DFT results

[r²SCAN] In-Ga-Zn oxide (amorphous, 1:1:2 metal atomic ratio), O atom (bonded to 1 In and 2 Ga; 3.34 Å from the defect) at an O vacancy holding one H (charge -1; as H on metal; the missing O was bonded to 1 In, 1 Ga and 2 Zn; nearest metals Zn at 1.9 Å, Zn at 1.9 Å, In at 2.5 Å, Ga at 2.9 Å and In at 3.4 Å) (remark: such values missed their lab check; a learned potential made the glass; it may ionize in a larger cell; metals trap two of the electrons, and in HSE06 such forms are almost never as stable as charge +1; includes a lasting rearrangement of the glass): ¹⁷O quadrupolar coupling constant C_Q = 4.33 MHz, EFG asymmetry parameter η = 0.79
[HSE06 on r²SCAN geometries] amorphous In-Ga-O with In:Ga = 1:2, O atom (bonded to 2 In and 1 Ga; 3.92 Å from the defect) at an O vacancy (charge +2; the missing O was bonded to 1 In and 2 Ga; nearest metals Ga at 2.1 Å, In at 2.1 Å, Ga at 2.2 Å, Ga at 2.6 Å and Ga at 3.4 Å) (remark: such values missed their lab check; a learned potential made the glass; includes a lasting rearrangement of the glass): ¹⁷O quadrupolar coupling constant C_Q = 5.70 MHz